| Crystal | Symmetry | Case | Theory | Remark | Result |
|---|---|---|---|---|---|
| rhombohedral ScSbSe2Te | R3m | two-dimensional structure, number of layers: 2 | vdW-DF-cx | doubtful | E_vac − E_CBM 3.82 eV |
| tetragonal barium titanium manganese antimonide Ba2TiMnSb4 | I-4m2 | (100) slab, 11.1 Å thick | GGA-PBEsol | doubtful | DOS near E_F (about ±0.2 eV) 0.670 states/eV per atom; degree of spin polarisation around E_F -39.39 %; largest single-site spin moment (m_max) 3.968 μB |
| orthorhombic manganese cobalt boride MnCoB4 | Pmm2 | (110) slab, 9.4 Å thick | GGA-PBEsol | doubtful | mean nearest-neighbour (NN) spacing 1.827 Å; height difference between the highest and lowest nuclei in the film 7.735 Å; minimum interatomic distance 1.681 Å |
| Ge2TiSiN4O2 | P1 | - | GGA-PBEsol | - | calculated maximum gap around the Fermi energy 2.671 eV; calculated E_LUMO − E_HOMO 2.671 eV |
| orthorhombic scandium orthotantalate | Cmmm | neutral vacant Sc site, 24-atom host supercell, chemical potentials taken from the elemental phases | SevenNet-l3i5 (machine-learned potential) | - | formation enthalpy 13.54 eV |
| indium(II) telluride | - | film with its surfaces parallel to the (001) planes, ca. 9 Å thick, outermost indium exchanged for gallium | GGA-PBE | - | mean nearest-neighbour (NN) spacing 2.914 Å; thickness between the outermost atoms 5.941 Å; nearest-neighbor distance between a substituted site and the rest of the film 2.858 Å |
| trigonal ordered K1.5Na0.5SeO3 | P-3 | - | GGA-PBEsol | - | c33 52.50 GPa; c44 9.86 GPa; frequency of the highest optical mode at Γ in the computed cell 799.3 cm^-1; Poisson's ratio ν_H in the Hill approximation 0.297; polycrystalline longitudinal sound velocity 3.911 km s⁻¹; aggregate shear-wave velocity V_S 2.102 km s⁻¹ |
| monoclinic ordered Ga1.5Al1.5As1.5Sb0.5Bi | Cm | (010) slab, 19.2 Å thick | GGA-PBE | - | ionization potential (IP) 4.28 eV |